Calculated properties

* gaseous RuBr, name: ruthenium monobromide: B2GP-PLYP-D3(BJ)//ωB97X-D3(BJ) (remark: not checked against measurements; includes a large, rough spin-orbit shift; not a one-electron transition, so may not be a spectrum's first strong band) vertical electron affinity (VEA) 1.34 eV, E(neutral) − E(anion) at the anion's equilibrium geometry 1.47 eV
* gaseous SiBr2, name: dibromosilylene: r²SCAN-D4//ωB97X-D3(BJ) (remark: not checked against measurements) vertical electron affinity (VEA) 1.31 eV, adiabatic electron affinity (AEA) 1.59 eV, E(neutral) − E(anion) at the anion's equilibrium geometry 1.75 eV